Compound  System  Functional  Remark  Mg 2p3/2 core ionization energy (relative to the vacuum level of the surface with no adsorbate, calibrated using one experimental peak) [eV]
bare MgO(100) surface  surface Mg atom (bonded to 5 O, and to Br of the adsorbate; 0.1 Å above the adsorbate-free surface's top heavy atom) beside reacted HBr (split into Br (on Mg) and H (on O)), adsorption density 0.71 nm⁻²  PBEsol ΔSCF on r²SCAN+rVV10 geometries  its lab check passed, but had no case like this; its calibration, in a metal, may not carry over; other products may be lower  53.69